Simulation summary

C12H34N2Nd2O26P4 (P-1) was studied in hybrid DFT (HSE06) (remark: 4f levels left out), where its calculated energy gap equals 5.6 eV.

Within DFT (r2SCAN), Ca2MnAu4Ga3 (P-4m2, no. 115) is found to have a calculated energy gap of 0.0 eV.

Within hybrid DFT (HSE06), ZnThN2 (R-3m, no. 166) is found to have a calculated energy gap of 3.1 eV.

Ca2CuO2F2 (I4/mmm) was studied in hybrid DFT (HSE06), where its calculated energy gap equals 2.5 eV.